Simulation summary

At the transition-state theory on rev-vdW-DF2//r²SCAN+rVV10 (no better than guessing on published processes) level, the initial uptake of bis(cyclopentadienyl)ruthenium after the inhibitor (dimethylamino)trimethylsilane (100 Pa; a full layer wherever it stays) on bare Ru(0001) versus methylated amorphous SiO2 (a model of SiOCH), with 2.8 Si-CH3 and 1.4 OH per nm² (precursor at 10 Pa) (remark: this method missed its lab check on sticking probabilities; first steps on ideal surfaces, not a film's selectivity; one patch of a glass that a learned potential made; the slab may have a lower form; this approach missed its lab check on selectivity; uptake on Ru(0001) may be too high) shows a log10(R_Ru(0001)/R_SiOCH) for uptake at 150 °C of 27.7, a log10(R_Ru(0001)/R_SiOCH) for uptake at 250 °C of 21.5 and a log10(R_Ru(0001)/R_SiOCH) for uptake at 350 °C of 17.4.